Simulation summary

formula; case; theory; remark; F 1s core ionization energy (relative to the vacuum level of the surface with no adsorbate, calibrated using one experimental peak) [eV]
fluorinated monoclinic HfO2(-111), with 18.3 F per nm²; F atom (bonded to Hf of the surface) of intact adsorbed ClF3, coverage 0.76 per nm²; HSE06 ΔSCF on r2SCAN+rVV10 geometries; "its lab check passed, but had no case like this; the surface is metastable, as it has a lower form; partly dissociated, with a bond stretched by over 18%; a bond of the surface opens"; 691.61